Calculated properties

- PtP$_{2}$O$_{6}$ (001) (space group Pmna), outermost layer half a plane of O, subsurface 2 O and PtP$_{2}$, from the bulk band edges: DFT-HSE06 E$_{vac}$ − E$_{VBM}$ 8.70 eV
- NaCl-type TmN (100), outermost layer TmN, subsurface TmN, from the bulk band edges: DFT-HSE06 (remark: 4f levels left out) E$_{vac}$ − E$_{VBM}$ 3.85 eV
- IrRu$_{2}$Ba$_{3}$O$_{9}$ (01$\bar{1}$2) (space group R$\bar{3}$m), outermost layer half a plane of O, subsurface BaO: DFT-r2SCAN direction-averaged surface stress (tensile positive) 0.7 N/m
- GaY$_{3}$C (space group Pm$\bar{3}$m): DFT-r2SCAN E$_{form}$ -0.60 eV atom⁻¹
- Ir$_{3}$La$_{2}$Sb$_{4}$ (001) (space group Pnma), outermost layer Sb (out of IrSb), subsurface half a plane of La, Ir (out of IrSb), Sb, La, IrSb$_{2}$, Ir, Ir, IrSb$_{2}$, La, Sb, IrSb, 2 La, IrSb and Sb: DFT-r2SCAN surface formation energy 1.14 J m-2
- Ga$_{2}$MgSiN$_{4}$ (space group I$\bar{4}$2m), Zn$_\text{Ga}$ center: r2SCAN with HSE06 band edges (remark: further charges may be stable) transition level ε(0/−1) measured from the VBM 0.96 eV, transition level ε(0/−1) measured down from the CBM 3.24 eV
- AlTaMn$_{2}$ (100) (space group Fm$\bar{3}$m), outermost layer TaAl, subsurface 2 Mn: DFT-r2SCAN workfunction 3.89 eV
- GaN, Ge$_\text{Ga}$–B$_\text{Ga}$: DFT-HSE06 total magnetic moment in charge state +1 0 μ_B
- ordered Mg$_{0.5}$Hg$_{0.25}$Zn$_{0.25}$S (001) (space group I$\bar{4}$2m), outermost layer half a plane of HgZn, subsurface 2 S, from the bulk band edges: DFT-HSE06 electron affinity 4.15 eV
- GaRh$_{2}$La$_{2}$ (001) (space group Cmce), outermost layer half a plane of La, subsurface Ga: DFT-r2SCAN workfunction 3.12 eV
- LiNbO3-type SnMgO$_{3}$, Nd$_\text{Mg}$ center, in the growth that favours it most: r2SCAN with HSE06 band edges formation energy in the +1 charge state with the Fermi level at the valence band maximum -1.42 eV, formation energy in the 0 charge state with the Fermi level at the valence band maximum 2.68 eV
- CrY$_{2}$S$_{4}$ (010) (space group Pca2$_{1}$), outermost layer S (out of YCrS$_{3}$), subsurface YCrS$_{2}$ (out of YCrS$_{3}$) and Y: DFT-r2SCAN calculated E$_{g}$,surf 0.37 eV